Computed values

DFT (r2SCAN) gives charge-compensated Mg-doped tetragonal ZrO₂ (P42/nmc) with Mg on 6.25% of cation sites and vacancies on 3.12% of O sites (coherent with the (001) plane of the polar phase at 0% biaxial strain, in its own most stable orientation, one SQS supercell (Zr₃₀Mg₂O₆₂)) (remark: the same calculation in r2SCAN+rVV10 missed its lab check; the polar phase is strongly distorted) a ΔE vs. polar Pca21 film of -3.7 meV per formula unit.
DFT-PBEsol gives zinc and germanium co-doped GaN, rocksalt phase, at 4.17% and 4.17% of the cation sites, respectively (fully relaxed Ga₄₄Zn₂Ge₂N₄₈ supercell, one special quasi-random structure) (remark: not checked against measurements) an a lattice parameter of 4.223 Å.
r²SCAN ΔSCF gives the (Si_Ga–Zn_Ga) defect complex in GaN (charge 0, atom: N with 1 Si at 1.74 Å, 2 Ga at 1.96 to 1.97 Å and 1 Zn at 2.10 Å, 1.7 Å from the defect) (remark: such values missed their lab check) an E_B(N 1s) − E_B(N 1s, perfect crystal) of 0.05 eV, an initial-state contribution to the N 1s core-level shift relative to the perfect crystal of -0.10 eV and a core-hole screening component of the nitrogen 1s XPS chemical shift vs. the defect-free crystal of 0.15 eV.
HSE06-D3//r²SCAN+rVV10 gives adsorption system of MoF₆ on hydroxylated In₂O₃(111) (bixbyite), 3.4 bridging OH nm^-2 (not dissociated, surface concentration 0.56E14 cm-2) (remark: not checked against measurements; at best metastable, as a reacted form is lower in r2SCAN+rVV10; a bond of the surface opens) an adsorption energy (negative if bound) of -2.05 eV.
DFT (r2SCAN) predicts that cation-codoped polar orthorhombic HfO₂ containing Ga (9.38% of cation sites) and V (9.38% of cation sites) (fully relaxed Hf₂₆Ga₃V₃O₆₄ supercell, one special quasi-random structure) has an orientationally averaged static dielectric constant, clamped cell of 38.0, a static relative permittivity ε_r along the long axis a at constant strain of 34.9, a low-frequency dielectric constant along [010], clamped cell of 34.0 and a low-frequency dielectric constant along [001], the polar axis, at constant strain of 45.1.
LC-ωPBE-D3(BJ)/SMD//B3LYP-D4 gives the aqueous Si-N bond-breaking etch reaction between two HF molecules and the Si(OH)F₂-NHSiH₃ cluster model of SiN_x (with 3 extra water molecules treated explicitly, 1 mol L⁻¹ preassembled etchant, via an associative pathway) (remark: this method missed its lab check; ωB97M-V's Si-N barriers are far below those from measured etch rates) a ΔG‡ at 25 °C (maximum rise in G from the reactants or any prior minimum) of 40.5 kJ mol⁻¹ and a common logarithm of the transition-state theory (TST) rate per bond per second with 1 molar pre-associated etchant at 25 °C of 5.7.
ωB97X-D3(BJ) predicts that gaseous YCl3(thf)⁻ (doublet, anion of: trichloro(tetrahydrofuran)yttrium) has a shortest center-to-ligand Y-Cl distance of 2.518 Å, a max. central atom-ligand distance d(Y-Cl) of 2.561 Å, an Y–O distance of 2.466 Å, a smallest chlorine–yttrium–chlorine angle of 103 °, a largest Cl–Y–Cl bond angle of 121 ° and a smallest angle subtended at yttrium by its chlorine and oxygen neighbours of 79 °.
DFT (r2SCAN) predicts that an H atom (of a hydroxyl; nearest O at 0.975 and 2.19 Å; its O has Zn at 2.05 Å (which has 4 O), In at 2.21 Å (5 O), In at 2.26 Å (4 O)) at interstitial H (charge -1; as a hydroxyl; nearest metals Zn at 2.5 Å, Zn at 2.6 Å, Zn at 2.6 Å, In at 2.7 Å and In at 2.8 Å) in amorphous In-Zn mixed oxide with a molar In-to-Zn ratio of 2:1 (remark: such values missed their lab check, which had only other elements; a learned potential made the glass; it may ionize in a larger cell; metals trap two of the electrons, and in HSE06 such forms are almost never as stable as charge +1) has an electric quadrupole coupling constant C_Q of the ²H nucleus of 0.272 MHz and a η (EFG) of 0.06.